Computed values

a-HfO₂/a-InGaZn₄O₇ stack, In atom (bonded to 5 O at 2.09 to 2.33 Å; 3.8 Å from the defect's centre; 4.1 Å into the amorphous InGaZn4O7 from the interface) at a Zn vacancy with added H (charge +2; spin moment 1 μB; 2.5 Å into the amorphous InGaZn4O7 from the interface) in a stack; DFT-HSE06 (remark: one small model of the interface; includes a wider rearrangement of the stack; atoms move off their sites; the passivant doesn't stay bonded at the defect); In IAO charge (ground state): 1.11 e
atomistic model 2 of the all-amorphous SiO₂-on-InGaZnO₄ stack, In atom (bonded to 4 O at 2.10 to 2.12 Å and 1 N at 2.13 Å; bonded to the added N; 0.1 Å into the amorphous InGaZnO4 from the interface) at an O vacancy with added N (charge -1; 1.7 Å into the amorphous SiO2 from the interface) in a stack; DFT-HSE06 (remark: one small model of the interface); In IAO charge (ground state): 1.21 e